Simulation summary

Q: What does PET-OMat-S (machine-learned potential) give for half-Heusler MnCoTe (-1.5% uniaxial strain parallel to [111])?
A: The wavenumber of the lowest-lying optical phonon at the Brillouin zone centre (negative if imaginary) is 177.7 cm⁻¹.

Task: estimate the r²SCAN result for Mg2EuAs2 [P-3m1] (under biaxial strain of -0.5% in the (0001) plane).
Answer: wavenumber of the lowest-lying optical phonon at the Brillouin zone centre (negative if imaginary) 98.71 cm⁻¹